Within PET-MAD-S 1.6 (machine-learned potential), ordered Mg0.6Zn0.4 [P-3m1] is found to have an elastic constant C44 of 31.17 GPa, an isotropic Poisson ratio (VRH) of 0.258, a longitudinal wave velocity of the polycrystalline aggregate of 5.076 km/s, a transverse acoustic velocity v_T in polycrystalline form of 2.899 km/s and a Debye temperature from elastic constants of 355.4 K.

GaIr3Lu2 [R-3m] was studied in DFT (LDA), where its theoretical energy band gap equals 0.0 eV.

I2NaTl [R3m] was studied in r2SCAN+SOC, where its m_e* equals 0.70 m_0.

Within DFT-PBEsol, MgZn4SeTe4 [R3m] is found to have a lowest Γ-point phonon frequency excluding acoustic modes (imaginary reported as negative) of 25.73 1/cm.

Co2MgY2 [Immm] (at 1.5 GPa) was studied in DFT-PBEsol (remark: without LO-TO splitting), where its highest-frequency Γ mode without LO–TO splitting equals 287 1/cm.

Hg3SSnTe3 [Pmm2] was studied in N12, where its V/N equals 27 Å^3/atom.

Within DFT-PBEsol, NaO2Tb [I41/amd] (ε_biax = +0.5% in the (001) plane) is found to have a highest spin moment of any atom of 5.814 μB, an elastic strain energy of 0.476 meV/atom and an avg. in-plane stress (+ = tension) of 1.147 GPa.

D022 tantalum trialuminide (ε_biax = +1% in the (001) plane) was studied in BEEF-vdW, where its average DOS within approximately ±0.2 eV of the Fermi level equals 0.176 states/eV per atom, its average Fermi velocity equals 3.135 10⁵ m/s, its elastic strain energy equals 3.078 meV/atom and its avg. in-plane stress (+ = tension) equals 3.098 GPa.